compound & space group & theory & result \\
\hline
Sr$_4$N$_2$AtBr & R$\bar{3}$m, no. 166 & r2SCAN+rVV10 & electron mass (in the ab plane) 0.40 m_e; electron mass (along c) 0.39 m_e \\
C$_4$H$_7$N$_3$O$_2$ & P2$_1$/c, no. 14 & r2SCAN+rVV10 & electron mass (at 8° from [10−1]) 4.4 m_e; electron mass (along b) 6.1 m_e; electron mass (at 6° from [101]) 11 m_e \\